- C₁₂H₁₆Br₂CuN₄O₄ (space group P2₁/c, no. 14): r²SCAN+rVV10 electrons per atom (filled shells, C 2p) 2.5, band centre from the valence band top (filled shells, C 2p) -5.54 eV, electrons per atom (filled shells, O 2p) 4.9, band centre from the valence band top (filled shells, O 2p) -4.36 eV, electrons per atom (filled shells, Br 4p) 5.7, band centre from the valence band top (filled shells, Br 4p) -1.05 eV
- C₆H₁₈HgMnN₄Sb₂Se₅ (space group P1̄, no. 2), Sb-121 Moessbauer spectrometry: r²SCAN+rVV10 mean isomer shift against InSb -4.43 mm/s
- ZrTi5Co6 (space group Cmmm): DFT-r2SCAN site moments (Zr) -0.17 μB
- Fe₄Ir₃Pd (space group Pmmm, no. 47): DFT-r2SCAN mean Bader basin volume (Fe) 9.7 Å³, mean Bader basin volume (Ir) 17.6 Å³, mean Bader basin volume (Pd) 15.7 Å³
- Au₄Mg₂PdZn (space group P4/mmm, no. 123): DFT-r2SCAN interband ε2 (3 eV) 7.6, interband ε2 (5 eV) 4.2
- Rb₂(C₆HO₄Cl₂)₂(C₆H₂O₄Cl₂)·6H₂O (space group P1̄, no. 2): r²SCAN+rVV10 electron mass (along c) 3.3 m_e
- ZrCoIrIn (space group F-43m): DFT-r2SCAN absorption of a small sphere in water (400 to 700 nm) 8.3 μm²/μm³, absorption of a small sphere in water (700 to 1350 nm) 5.7 μm²/μm³
- LiPaCS (space group R-3m): DFT-r2SCAN mean electron effective mass 1.70 m_e
- AlCo₂Hf₂Ir₂Zn (space group P4̄m2, no. 115): DFT-r2SCAN log moment slope with log volume 1.63, hydrostatic bulk modulus 190 GPa
- Ca2YRh (space group Amm2): r²SCAN+rVV10 reflectance (450 nm) 46 %, reflectance (550 nm) 52 %, reflectance (633 nm) 54 %, reflectance (650 nm) 56 %
- GaPt₄Y₂Zn₃ (space group P4̄m2, no. 115): DFT-r2SCAN theoretical band gap with spin-orbit coupling 0.00 eV
- Sc4Zn3Sn (space group R-3m): DFT-r2SCAN interband ε2 (0.5 eV) 29, interband ε2 (0.75 eV) 17, interband ε2 (1 eV) 17, interband ε2 (1.25 eV) 29, interband ε2 (1.5 eV) 30, interband ε2 (2 eV) 18
- H₂HfO₆P₂ (space group P3̄, no. 147): DFT-HSE06 theoretical least direct gap 7.02 eV, theoretical band gap with spin-orbit coupling 6.94 eV, theoretical least direct gap with spin-orbit coupling 6.99 eV
- C₁₂H₃₆Cl₂MoP₄ (space group I4̄2m, no. 121): DFT-HSE06 theoretical band gap 2.50 eV
- F₆Ga₂H₂Mg (space group P3̄m1, no. 164): r²SCAN+rVV10 electrons per atom (filled shells, Ga 4s) 0.7, band centre from the valence band top (filled shells, Ga 4s) -3.78 eV, electrons per atom (filled shells, Ga 4p) 0.8, band centre from the valence band top (filled shells, Ga 4p) -2.19 eV, electrons per atom (filled shells, H 1s) 1.1, band centre from the valence band top (filled shells, H 1s) -0.78 eV
- CdF₄Ni (space group Cmmm, no. 65): DFT-HSE06 theoretical band gap 4.80 eV
- NPtTi₃ (space group Imma, no. 74): DFT-r2SCAN volume 13.6 Å³/atom
- Co₈IrS₈ (space group Fm3̄m, no. 225): DFT-r2SCAN permittivity at 633 nm (ε1) 9.3, permittivity at 633 nm (ε2) 27
- CaN2Cl2 (space group C2/m): r²SCAN+rVV10 shifted to the HSE06 gap refractive index at long wavelengths 1.55, electronic permittivity 2.40, refractive index at 589 nm 1.57, birefringence at long wavelengths 0.084, birefringence at 589 nm 0.087, Abbe number 52
- EuRuRhGe2 (space group I-4m2): DFT-r2SCAN unscreened plasma energy of free electrons 3.53 eV, least unscreened plasma energy over polarisations 3.12 eV, lowest plasmon 14.29 eV, sunlight absorbed by an opaque piece 49 %, daylight through a 10 nm film 29 %, width of hyperbolic range 0.00 eV
- NbCo4Ir (space group F-43m): DFT-r2SCAN electrons per atom (filled shells, Nb 4d) 4.5, band centre from the Fermi level (filled shells, Nb 4d) -2.99 eV, electrons per atom (filled shells, Co 3d) 7.7, band centre from the Fermi level (filled shells, Co 3d) -3.18 eV, electrons per atom (filled shells, Ir 5d) 8.0, band centre from the Fermi level (filled shells, Ir 5d) -3.34 eV
- Ag₅InMg₂ (space group Pbam, no. 55): DFT-r2SCAN reflectance (450 nm) 75 %, reflectance (550 nm) 75 %, reflectance (633 nm) 75 %, reflectance (650 nm) 75 %
- Rh₃Sn₂ (space group P3̄m1, no. 164), Sn-119 Moessbauer spectrometry: DFT-r2SCAN isomer shift against CaSnO3 or SnO2 (Sn) 1.49 mm/s, quadrupole splitting (Sn) -0.47 mm/s, field gradient Vzz (Sn) 5.63 ×10²¹ V/m², field gradient's asymmetry (Sn) 0.00
- BeTe₂Zn (space group Cm, no. 8): r²SCAN+rVV10 shifted to the HSE06 gap onset of direct absorption at 1 per μm 3.31 eV, theoretical onset above band gap 0.57 eV, onset of direct absorption at 10 per μm 3.73 eV, direct absorption at 589 nm 0.00 per μm, efficiency of an ideal solar cell 0.5 μm thick by direct absorption 2.2 %